Simulation summary

compound, method, ΔH_298K of reaction [kJ mol⁻¹]
gas-phase reaction CH2ICHO → CH2CHO + I, r²SCAN+rVV10//PBE0-D3(BJ), 179.9